Simulation summary

When Si–Si bond breaking by F⁻ attack on SiH(SiH3)(OH)-SiH3 in water (cluster model for Si) (1 M etchant, 3 more waters treated explicitly, associative channel) is calculated with r2SCAN-D4/SMD//B3LYP-D4 (remark: this method missed its lab check), the complexation free energy at 25 °C (reactant complex minus separated reactants) is 15.6 kJ/mol, the G_rel of the 1st TS (forming Si–F bond, 25 °C, zero at separated reactants) is 41.9 kJ/mol, the Gibbs free energy of the first intermediate (adduct) relative to the separated reactants at 25 °C is 34.8 kJ/mol, the Gibbs free energy change at 25 °C from the separated reactants to the second intermediate, with the bond broken and a new group bonded to the central atom is 46.0 kJ/mol and the G_rel of the product complex (25 °C, reference: infinitely separated reactants) is -60.2 kJ/mol.

When the gas-phase reaction SiH3(SiCl3) → SiH3 + SiCl3 is calculated with r2SCAN-D4//PBE0-D3(BJ), the bond-breaking enthalpy at 298 K is 296.7 kJ/mol.

We ran DFT-r2SCAN on an O atom (bonded to 4 In; 4.00 Å from the defect) at an O vacancy holding one H (charge +1; as H on metal; the missing O was bonded to 3 In; nearest metals In at 1.6 Å, In at 2.2 Å, In at 2.4 Å, In at 3.1 Å and In at 3.8 Å) in In2O3 with an amorphous structure (remark: such values missed their lab check; a learned potential made the glass; includes a lasting rearrangement of the glass) and found that its ¹⁷O NMR quadrupolar coupling parameter C_Q is -2.10 MHz and its quadrupolar asymmetry is 0.88.

We ran DFT-r2SCAN on β-Ga2O3 (C2/m) containing F_O defects at 9.5×10²⁰ cm⁻³ (1.67% of all O sites) (uncharged dopants in a regular array, each next to 3 gallium atoms (1 in tetrahedral positions), r2SCAN lattice as before doping, mirror-only site symmetry, SOC ignored) (remark: the same calculation in HSE06 missed its lab check; another form is close in energy, and other methods may prefer it) and found that its Fermi level position with respect to the valence band edge (EF − Ev) is 3.942 eV, its doping-induced increase in optical bandgap is 0.983 eV, its m*e,opt is 0.427 m_0 and its ωp (unscreened) is 1.75 eV.

We ran ωB97M-V//ωB97X-D3(BJ) on the gas-phase electron–VI2 collision process yielding the VI⁺ fragment ion, a neutral I atom and 2 free electrons (remark: not checked against measurements; includes a large, rough spin-orbit shift) and found that its 0 K thermochemical limit for the reaction is 10.47 eV.

We ran r2SCAN+rVV10 on rev-vdW-DF2 geometries on an ordered monolayer of the phosphonic acid C12H27O3P (R-PO(OH)2 → RPO3H* + ½ H2, R = dodecyl) on bare TiN(100) (remark: this kind of calculation missed its lab check) and found that its grafting density σ with minimum energy per molecule (σ = 3.2, 3.74 or 4.48) is 4.48 molecules/nm².

We ran r2SCAN+rVV10 on germanium-doped HfO2, antipolar orthorhombic phase (Pbca), dopant concentration 25% of cation sites (fully relaxed Hf24Ge8O64 supercell, one special quasi-random structure) and found that its average effective coordination number of Ge is 5.0, its d_mean(Ge), bond length is 1.875 Å, its average effective coordination number of Hf is 6.6, its d_mean(Hf), bond length is 2.125 Å, its average effective coordination number of O is 2.9 and its d_mean(O), bond length is 2.039 Å.

We ran optB88-vdW//r2SCAN+rVV10 on the reaction [C6H5N]H* + MoCl5 → [C6H5N]MoCl4* + HCl at a full inhibitor layer of aniline (bound by aniline + OH* → C6H6N* + H2O; 3.6 per nm²) on wurtzite CoO(0001) with 5.7 bridging OH per nm² (a model of cobalt's native oxide) (1.40 nm² cell) (remark: not checked against measurements; from a constrained structure, not a true saddle; its electronic state is in doubt; this method nearly closes the oxide's gap) and found that its ΔETS (vs. separated reactants) is -1.12 eV.

When a free-standing fluorite (Fm-3m) CeO2(110) slab with 8 cation layers (2 O per face in a 42 Å² surface unit cell, each replaced with 2 F) is calculated with r2SCAN on r2SCAN+rVV10 geometries (remark: not checked against measurements), the E_surf (mean of both faces, relative to the crystal and free HF and H2O at 0 K) is -0.33 J/m², the energy relative to the bulk cubic (fluorite, Fm-3m) phase and free HF and H2O at 0 K is -106.6 meV per cation, the reaction energy relative to the bare film per O replaced by 2 F, consuming HF and releasing H2O (negative if favorable) is -2.008 eV and the magnitude of the vacuum-level offset between the two faces is 0.00 eV.

When a Ni substitutional on Ga (Ni_{Ga}) in wurtzite gallium nitride [#186] (charge 0, spin 3/2, about C3v symmetry, nucleus: Ga with 4 N at 1.95 Å, 5.51 Å from the atom with the most spin, mean of 3 alike) is calculated with PBEsol on HSE06 geometries (remark: the isotropic part lacks core polarization), the isotropic hyperfine parameter a(⁶⁹Ga) is -1.34 MHz and the anisotropic part (A∥ − a_iso)/2 of the ⁶⁹Ga hyperfine interaction is 0.12 MHz.

We ran r2SCAN+rVV10 on Hf0.5Zr0.5O2 in the monoclinic P21/c phase with cation-site fractions of 12.5% La and 6.25% Si and a compensating O-site vacancy fraction of 3.12% (fully relaxed Hf13Zr13La4Si2O62 supercell, one special quasi-random structure) (remark: not checked against measurements) and found that its average ion-clamped dielectric constant ε∞ is 4.53.

When monoclinic (P21/c) ZrO2 with Y on 6.25% of the cation sites and Nb on 6.25% of the cation sites (clamped to the polar phase's (001) plane at +2% biaxial strain, in its own lowest orientation, one quasi-random Zr28Y2Nb2O64 cell) is calculated with r2SCAN+rVV10 (remark: not checked against measurements), the εr^S (static, mean) is 20.4, the εr,⊥ (static, clamped), long axis and twofold axis in the film's plane is 23.3, the average ion-clamped dielectric constant ε∞ is 4.90, the smallest principal component of the clamped static dielectric tensor is 16.8, the intermediate principal value of the clamped static dielectric tensor is 21.0 and the ε_max^S (static, largest principal value) is 23.4.

We ran DD-RSH-CAM + a hydrogenic model with r2SCAN's band mass on interstitial Si in zinc-blende InAs [F-43m] (remark: a lower state may be missing; spin-orbit coupling matters here, and is left out; this method missed its lab check) and found that its (2+/+) defect level above the top of the valence band is 0.52 eV, its (2+/+) defect level below the bottom of the conduction band is 0.01 eV, its (+/0) defect level above the top of the valence band is 0.53 eV and its donor ionization energy (+/0) is 0.00 eV.

When a Zn atom (bonded to 4 O at 1.93 to 2.07 Å) (the higher in coupling of 2 such) in amorphous InGaZnO4 of low density (5.53 g/cm³) (defect-free, quenched sample 7) is calculated with LAK on r2SCAN geometries (remark: such values missed their lab check; a learned potential made the glass), the nuclear quadrupole coupling constant C_Q of ⁶⁷Zn is 20.7 MHz.

When gaseous SiF(OMe)2 (name: fluorodimethoxosilicon) is calculated with r2SCAN-D4//ωB97X-D3(BJ) (remark: not checked against measurements), the vertical ionization energy is 8.39 eV, the adiabatic ionization energy (AIE) is 7.02 eV, the EA_vert is 0.62 eV, the adiabatic electron affinity (EA_a) is 1.49 eV and the vertical electron detachment energy of the anion is 2.33 eV.

When CF adsorbed on Ru(0001), with a quarter layer of O in hcp hollows (2×2) (coverage 0.99 per nm², intact) is calculated with vdW-DF2 (remark: not checked against measurements; at best metastable, as a reacted form is lower in r2SCAN+rVV10), the adsorption energy (negative if bound) is -3.97 eV.

When the reactant complex of the gas-phase reaction CoCp(CO) + HOSiH2OSiH2OH → CoH(OSiH2OSiH2OH)Cp(CO) (triplet; second reactant: a molecular model of a pair of neighbouring silanols; surface modeled: silica) is calculated with ωB97M-V//ωB97X-D3(BJ) (remark: not checked against measurements), the relative enthalpy ΔH at 298 K (isolated reactants taken as zero) is -50.9 kJ/mol.

When C on N's site next to O on N's site in beta-Si3N4 [P63/m] (charge 0, Cs symmetry, local vibrational mode: the only one, mainly a stretch of Si-C) is calculated with DFT-r2SCAN, the fractional contribution of the defect's carbon atom to the kinetic energy of the mode is 0.76, the fractional contribution to the mode kinetic energy from a Si neighbour 1.71 Å away from the C of the defect is 0.12, the fractional contribution to the mode kinetic energy from a Si neighbour 1.75 Å away from the C of the defect is 0.02 and the vibration angle of the defect's C atom with respect to the c-axis is 89 deg.

When a surface Rh atom (bonded to 9 Rh, and to Co of the adsorbate; level with the adsorbate-free surface's top heavy atom) beside intact adsorbed CoCp(CO)2 on bare Rh(111) surface (areal coverage of 1.01 per square nanometer) is calculated with RPBE ΔSCF on r2SCAN+rVV10 geometries (remark: its lab check passed, but had no case like this; at best metastable, as a reacted form is lower), the EB(Rh 3d5/2) (EF = 0, calibrated to one experimental line) is 306.89 eV and the Rh 3d5/2 relative binding energy (substrate line set to zero) is -0.33 eV.

We ran DFT-PBEsol on rutile TiO2 ((111) film clamped to the lattice of IrO2, space group Cm, the ideal rutile cell's axes a ≤ b) (remark: the same calculation in PBEsol on the r2SCAN+rVV10 structure missed its lab check; its symmetry isn't settled) and found that its optical dielectric constant ε_opt (E ∥ a) is 7.10, its ε∞ (E ∥ b) is 7.10 and its cc component of the high-frequency dielectric tensor ε∞ is 8.48.

When a Mo interstitial defect (Mo_{i}) in baddeleyite-type hafnium oxide (charge -3, spin 1/2, about C1 symmetry, nucleus: Hf with 7 O at 2.04 to 2.25 Å, 4.4 Å from the atom with the most spin) is calculated with r2SCAN on HSE06 geometries (remark: hardly checked against measurements for such a metal; this charge is never the stable one; the orbital term is left out, and may be large; the isotropic part lacks core polarization), the ¹⁷⁷Hf isotropic hyperfine parameter a_iso is 12.7 MHz and the ¹⁷⁷Hf anisotropic hyperfine parameter b (A∥ = a + 2b) is 0.70 MHz.

We ran DFT-HSE06 on a germanium dangling bond back-bonded to three germanium atoms near the interface of GeO2 with Ge(001) (model #2) (depth in Ge = 2.3 Å, relative to interface 1) (remark: one site in one model; one charge is only metastable; this method failed its lab check on Si and SiC) and found that its +1/0 CTL with respect to the VBM of Ge is -0.24 eV and its 0/-1 CTL with respect to the VBM of Ge is -0.02 eV.

We ran transition-state theory on optB88-vdW//r2SCAN+rVV10 on the reaction [C4H9O3P]H* + MoO2Cl2 → [C4H9O3P]MoO2Cl* + HCl at a full inhibitor layer of butylphosphonic acid (bound by BuPO3H2 + OH* → PC4H10O3* + H2O; 3.4 per nm²), less one molecule per cell, on amorphous MoO3 surface bearing 4.1 OH groups per square nanometer, a model of the native oxide on Mo metal (cell footprint 1.46 nm², gas pressure set to 10 Pa) (remark: not checked against measurements; a structure isn't fully relaxed; from a constrained structure, not a true saddle; one patch of a glass that a learned potential made; the reference layer relaxed to a lower form; with estimated vibrations) and found that its log10 of the forward rate constant from the adsorbed state (s⁻¹) at 400 °C is 7.4.

We ran HSE06 ΔSCF on r2SCAN+rVV10 geometries on a surface Al atom (bonded to 3 O, and to C of the adsorbate; 0.7 Å above the adsorbate-free surface's top heavy atom) beside reacted SiHMe3 (split into C2H7Si (on Al and O) and CH3 (on Al)) on bare alpha-Al2O3 (0001) (areal coverage of 0.73 per square nanometer) (remark: its lab check passed, but had no case like this; other products may be lower) and found that its Al 2p3/2 relative binding energy (substrate line set to zero) is -0.65 eV.

We ran ωB97M-V/SMD//B3LYP-D4 on the cleavage of the Si–Si bond in the Si cluster model Si(SiH3)F2-SiH3 by aqueous OH⁻ (1 M etchant, 3 more waters treated explicitly, associative channel) (remark: this method missed its lab check; the change with temperature is unreliable) and found that its free energy of activation ΔG_act (80 °C, max. rise from reactants or any prior minimum) is 43.6 kJ/mol and its decadic logarithm of the Eyring–Polanyi rate per bond in s⁻¹ at 80 °C with etchant at 1 mol dm⁻³ is 6.4.

When one Zr atom on free-standing monolayer 1H-TaS2 with two S vacancies, one in each face and as close as they can be (where it lands, in a periodic sheet of 46 atoms) is calculated with rev-vdW-DF2, the adatom-side work function is 5.20 eV.

We ran ωB97M-V//ωB97X-D3(BJ) on the gas-phase dissociative electron attachment e⁻ + Cu(acac)(CNMe) → Cu(acac) + CNMe⁻ (as loosely held pieces) (CNMe: methyl isocyanide, acac: acetylacetonato) (remark: not checked against measurements) and found that its 0 K thermochemical limit for the reaction is 1.90 eV.

We ran RPBE//rev-vdW-DF2 on *SiIN(CH3)2 → *N(CH3)2 + *SiI on the Si-terminated (112) facet of tetragonal-phase WSi2 and found that its reaction barrier measured from the adsorbed reactant is 0.04 eV.

When an O atom (bonded to 3 In at 2.05 to 2.14 Å) in amorphous In-Ga-Zn oxide (In:Ga:Zn = 4:1:1) (defect-free, quenched sample 4) is calculated with r2SCAN with semicore states (remark: such values missed their lab check; a learned potential made the glass), the ¹⁷O NMR quadrupolar coupling parameter C_Q is 2.16 MHz.

We ran ωB97M-V/SMD//B3LYP-D4 with 12 explicit outer waters on the water-solvated [Fe(C2O4)(H2O)4] complex (octahedral, quintet, ligand bound by 2 carboxyl O; ligand, in any protonation state: oxalate) and found that its net intrinsic atomic orbital charge of the outer-sphere water molecules is 0.10 e.

We ran r2SCAN with HSE06 band edges on an Er substitutional on Si (Er_{Si}) in zinc blende GeSi (μ_Er = 0 eV and μ_Si = 0 eV, referenced to the elements) (remark: the guest's 4f shell is frozen; not checked against measurements) and found that its formation energy in the -1 charge state with the Fermi level at the valence band maximum is 2.32 eV and its midgap formation energy is 1.77 eV.

When an H atom (neighbours Zn at 1.78 Å (which has 4 O); nearest O at 2.09 and 2.16 Å) with the most spin in its sphere at interstitial H (charge 0; as H on metal; nearest metals Zn at 1.8 Å, Ga at 2.6 Å, Zn at 2.8 Å, In at 2.8 Å and In at 3.1 Å) in amorphous InGaZnO_x (In/Ga/Zn molar ratio 4/2/3) is calculated with DFT-r2SCAN (remark: a learned potential made the glass; the structure isn't a minimum in HSE06; this form is never the stable one in HSE06), the integrated s spin density within the atom's PAW sphere is 0.258 electrons.